{"compound": "MnGa2O4", "space_group": "I-4", "method": "DFT-PBEsol", "net moment [μB/atom]": 0.71}
{"compound": "MnAu5", "space_group": "P-62m", "system": "+6.75% shear strain between [0001] and [1-100]", "method": "DFT-PBEsol", "net moment [μB/atom]": 0.70}
{"compound": "manganese hexafluorotitanate (MnTiF₆)", "space_group": "#148", "system": "fixed MnNiF₆ cell", "method": "DFT-r2SCAN", "net moment [μB/atom]": 0.62}
{"compound": "Hf-V-Pd compound Hf₂VPd₂", "space_group": "#139", "method": "PBEsol+SOC", "remark": "doubtful: the run may have ended in a false, metastable or unconverged electronic or spin state", "net moment [μB/atom]": 0.00}
{"compound": "ReFeB₂ (rhenium iron boride)", "space_group": "#38", "system": "fixed MnFeB₂ cell", "method": "optB88-vdW", "net moment [μB/atom]": 0.31}
{"compound": "Sr2MnSeO6", "space_group": "I4/m", "method": "r2SCAN+rVV10", "remark": "not the ground state", "net moment [μB/atom]": 0.30}
{"compound": "V-Cu compound VCu₃", "space_group": "#221", "system": "fixed VIr₃ cell", "method": "DFT-r2SCAN", "net moment [μB/atom]": 0.86}
{"compound": "Mn-Pt compound MnPt₅", "space_group": "#65", "method": "PBEsol+SOC", "net moment [μB/atom]": 0.75}
{"compound": "CuSrO₆I", "space_group": "#149", "system": "under uniaxial strain of +1.5% in the [11̄00] direction, other dimensions fixed", "method": "HISS", "net moment [μB/atom]": 0.22}
{"compound": "Ga₃Ni₃Ru₂FeMn₃", "space_group": "#44", "method": "SCAN+rVV10", "net moment [μB/atom]": 1.03}
{"compound": "MnNiPdO₆ (manganese nickel palladium oxide)", "space_group": "#149", "method": "DFT-PBEsol", "net moment [μB/atom]": 0.33}
{"compound": "Y-Zn-Co compound YZn₃Co₂", "space_group": "#65", "method": "DFT-HSE06", "net moment [μB/atom]": 0.47}
{"compound": "Mn-Sn compound Mn₅Sn", "space_group": "#65", "system": "fixed Mn₅Ge cell", "method": "DFT (LDA)", "net moment [μB/atom]": 0.52}
{"compound": "Mn-Rh-Ga compound MnRh₂Ga", "space_group": "#225", "system": "ε_[001] = +1.5%, uniaxial", "method": "LDA+SOC", "net moment [μB/atom]": 1.02}
{"compound": "Al-Co-Rh-Ni compound AlCoRhNi", "space_group": "#47", "method": "N12", "net moment [μB/atom]": 0.39}
{"compound": "V-Zn compound VZn₂", "space_group": "#191", "system": "fixed VCu₂ cell", "method": "MS2", "net moment [μB/atom]": 0.55}